Task: estimate the rev-vdW-DF2//r²SCAN+rVV10 result for the reaction O-[C3H9Si]* + Hf(NMe2)4 → O-Hf(NMe2)3* + [C3H9Si]NMe2 (Hf(NMe2)4 = tetrakis(dimethylamido)hafnium) at a full inhibitor layer of (dimethylamino)trimethylsilane (bound by SiMe3(NMe2) + H* → SiC3H9* + C2H7N; 2.7 per nm²) on amorphous MoO3 with an OH density of 4.1 nm⁻², as a model of native Mo oxide (slab cell with a surface area of 1.46 nm²) (remark: not checked against measurements; a structure isn't fully relaxed; from a constrained structure, not a true saddle; one patch of a glass that a learned potential made).
Answer: apparent activation energy relative to the separated reactants 1.58 eV and activation barrier relative to the adsorbed state 2.26 eV

Task: estimate the ωB97X-D3(BJ) result for gaseous TaCl4(O2CH)⁺ (doublet, cation of: tetrachloro(formato)tantalum).
Answer: zero-point vibrational energy (ZPVE) 0.809 eV

Task: estimate the r²SCAN-D4//ωB97X-D3(BJ) result for gaseous IrCp(SMe2) (name: (cyclopentadienyl)(dimethyl sulfide)iridium) (remark: a ground state's spin is unsure).
Answer: singlet–triplet electronic energy gap (E_T − E_S) 0.14 eV

Task: estimate the HISS result for a Si dangling bond (backed by three O) near the interface of SiO2 on Si0.75Ge0.25(110) strained to Si (4.3 Å into the amorphous SiO2 from interface 2) (remark: one site in one model; the same calculation in HSE06 missed its lab check).
Answer: effective correlation energy U_eff at charge state 0 1.31 eV